Simulation summary

α-cristobalite SiO2(101) with a single-silanol surface concentration of 4.9 × 10¹⁴ cm⁻², reaction O-B(NMe2)2* + H2O → O-B(NMe2)(OH)* + HNMe2 (co-reactant's ligand exchange; following O-H* + B(NMe2)3 → O-B(NMe2)2* + HNMe2; the grafted B is bonded to one O of the surface), simulation box cross-sectional area: 1.63 nm2 by transition-state theory on RPBE//r2SCAN+rVV10 (remark: r2SCAN+rVV10 missed its lab check on barriers; a lower path may exist) -> base-10 logarithm of the forward reaction rate constant (s⁻¹) from the adsorbed complex at 300 °C 4.7, base-10 logarithm of the forward reaction rate constant (s⁻¹) from the adsorbed complex at 400 °C 5.8